Calculated properties

[DFT-LDA] MgCu₂Zn₄ in R3̄m, (0001) face, 6.2 Å film: workfunction = 4.47 eV
[DFT-LDA] NbMoS₃Se in Cm, 2D sheet, 2 layers: workfunction = 6.06 eV
[mBEEF] Y₆C₂NTe₃, (010)-oriented film, about 11 Å thick ({11-20} on the underlying hexagonal axes): workfunction = 3.25 eV
[HSE] Y₄AuAl₃ in P4/mmm, (110) face, 5.0 Å film: workfunction = 3.16 eV